Calculated properties

cinnabar (HgS) in P3221 by r2SCAN+rVV10 and r2SCAN → maximum thickness-shear-mode (TSM) coupling coefficient k² 7.0 %, maximum effective transverse piezoelectric coefficient e_31,f 0.52 C m⁻², highest piezoelectric harvester figure of merit 2.1 GPa
triclinic IrSi₃As₂ in P1, No. 1 by r2SCAN meta-GGA → maximum thickness-shear-mode (TSM) coupling coefficient k² 0.1 %, maximum effective transverse piezoelectric coefficient e_31,f 0.17 C m⁻², highest piezoelectric harvester figure of merit 0.17 GPa
Cu2GaBS4 in I-4 by r2SCAN meta-GGA → maximum thickness-shear-mode (TSM) coupling coefficient k² 0.2 %, maximum effective transverse piezoelectric coefficient e_31,f 0.13 C m⁻², highest piezoelectric harvester figure of merit 0.2 GPa
Mg2CdSeS2 in Cmc21 by r2SCAN+rVV10 and r2SCAN → maximum thickness-shear-mode (TSM) coupling coefficient k² 7.0 %, maximum effective transverse piezoelectric coefficient e_31,f 0.48 C m⁻², highest piezoelectric harvester figure of merit 3.2 GPa
monoclinic Mg₄SiS₆ in Cc, No. 9 by r2SCAN meta-GGA → maximum thickness-shear-mode (TSM) coupling coefficient k² 7.1 %, maximum effective transverse piezoelectric coefficient e_31,f 0.51 C m⁻², highest piezoelectric harvester figure of merit 2.6 GPa
tetragonal HfZnN₂ in I-42d, No. 122 by r2SCAN meta-GGA → maximum thickness-shear-mode (TSM) coupling coefficient k² 0.2 %, maximum effective transverse piezoelectric coefficient e_31,f 0.13 C m⁻², highest piezoelectric harvester figure of merit 0.16 GPa
ZnAl2S4 in I-42m by r2SCAN meta-GGA → maximum thickness-shear-mode (TSM) coupling coefficient k² 0.8 %, maximum effective transverse piezoelectric coefficient e_31,f 0.18 C m⁻², highest piezoelectric harvester figure of merit 0.48 GPa
orthorhombic ZrAg₂Cs₂Te₄ in C222, No. 21 by r2SCAN+rVV10 and r2SCAN → maximum thickness-shear-mode (TSM) coupling coefficient k² 0.3 %, maximum effective transverse piezoelectric coefficient e_31,f 0.07 C m⁻², highest piezoelectric harvester figure of merit 0.07 GPa
cubic V₄SiTe₄S₄ in F-43m, No. 216 by r2SCAN and PBEsol+U → maximum thickness-shear-mode (TSM) coupling coefficient k² 0.0 %, maximum effective transverse piezoelectric coefficient e_31,f 0.03 C m⁻², highest piezoelectric harvester figure of merit 0.01 GPa
chalcopyrite AgAlSe2 in I-42d by r2SCAN meta-GGA → maximum thickness-shear-mode (TSM) coupling coefficient k² 4.6 %, maximum effective transverse piezoelectric coefficient e_31,f 0.30 C m⁻², highest piezoelectric harvester figure of merit 1.2 GPa
2H-carborundum by r2SCAN meta-GGA → maximum thickness-shear-mode (TSM) coupling coefficient k² 0.1 %, maximum effective transverse piezoelectric coefficient e_31,f 0.16 C m⁻², highest piezoelectric harvester figure of merit 0.3 GPa
rhombohedral Ge₄Te₃Se in R3m, No. 160 by r2SCAN+rVV10 and r2SCAN → maximum thickness-shear-mode (TSM) coupling coefficient k² 27.9 %, maximum effective transverse piezoelectric coefficient e_31,f 3.63 C m⁻², highest piezoelectric harvester figure of merit 11.2 GPa
orthorhombic K₂S₃ (dipotassium trisulfide) in Cmc2₁, No. 36 by r2SCAN+rVV10 and r2SCAN → maximum thickness-shear-mode (TSM) coupling coefficient k² 0.7 %, maximum effective transverse piezoelectric coefficient e_31,f 0.22 C m⁻², highest piezoelectric harvester figure of merit 0.83 GPa
delta1-lithium zinc orthophosphate by r2SCAN meta-GGA → maximum thickness-shear-mode (TSM) coupling coefficient k² 1.3 %, maximum effective transverse piezoelectric coefficient e_31,f 0.15 C m⁻², highest piezoelectric harvester figure of merit 0.42 GPa
beta-calcium tetraborate by r2SCAN meta-GGA → maximum thickness-shear-mode (TSM) coupling coefficient k² 4.5 %, maximum effective transverse piezoelectric coefficient e_31,f 1.00 C m⁻², highest piezoelectric harvester figure of merit 10.6 GPa
hexagonal WNa₆P₄ in P6₃mc, No. 186 by r2SCAN meta-GGA → maximum thickness-shear-mode (TSM) coupling coefficient k² 3.0 %, maximum effective transverse piezoelectric coefficient e_31,f 0.27 C m⁻², highest piezoelectric harvester figure of merit 0.75 GPa